{"formula": "monoclinic Ta5Zr3C8", "sg": "#12", "case": "V_Ta[0] (site 3 of 3), cell size N_atoms = 48", "xc": "rev-vdW-DF2", "density of states N(E) averaged over approximately E_F ± 0.4 eV [states/eV per atom]": 0.287}
{"formula": "monoclinic MoNb2HfC4", "sg": "#12", "xc": "PET-MAD-S 1.6 (machine-learned potential)", "E_form [eV per atom]": -0.6}
{"formula": "tetragonal ordered Cd0.8Hg0.2Te", "sg": "#119", "case": "V_Cd[0] (site 2 of 2), vs. pure elements, 30 atoms/cell", "xc": "optB88-vdW", "remark": "doubtful: it includes the strain energy of another functional's geometry", "defect formation energy [eV]": 2.0}
{"formula": "cubic Al2AgCo(110) surface", "sg": "#225", "case": "4.2 Å thick", "xc": "r2SCAN", "mean NN distance [Å]": 2.468, "vertical distance between the film's topmost and bottommost nuclei [Å]": 2.607, "smallest interatomic separation [Å]": 2.393}
{"formula": "Cd2Hg2SSe3", "sg": "Pm", "case": "neutral Cd vacancy (next to 1 S and 3 Se), 32-atom cell", "xc": "PBEsol", "calculated E_LUMO − E_HOMO [eV]": 0.000}
{"formula": "tetragonal Au3V", "sg": "#139", "case": "Ni_Au (site 1 of 2), 1/24 substitution", "xc": "SevenNet-l3i5 (machine-learned potential)", "remark": "doubtful: it relaxed to a cell whose proportions differ from the given one's by over 8%", "substitution energy [eV]": 0.0}
{"formula": "Hf2TaAu", "sg": "P4/mmm", "case": "(110) surface, 11.8 Å film", "xc": "PBEsol", "E_vac − E_F [eV]": 4.3}
{"formula": "rhombohedral nickel", "sg": "#166", "case": "H_i[0], cell size N_atoms = 27", "xc": "LDA (VWN)", "density of states N(E) averaged over approximately E_F ± 0.4 eV [states/eV per atom]": 1.582, "spin polarization near the Fermi level [%]": -63.39, "maximum local spin moment [Bohr magnetons]": 0.661}